crystal, case, theory, remark, QCC C_Q for In-115 [MHz]
amorphous InGaZnO4 (cooled at 270 K/ps), "In atom (bonded to 5 O; 3.36 Å from the defect) at an O vacancy (charge +2; the missing O was bonded to 3 In and 1 Ga; nearest metals In at 2.2 Å, In at 2.3 Å, Ga at 2.3 Å, In at 2.7 Å and In at 3.4 Å)", HSE06 on r2SCAN geometries, "such values missed their lab check, which had only other elements; a learned potential made the glass; the structure isn't a minimum in HSE06; the sign means little, as η is near 1", -266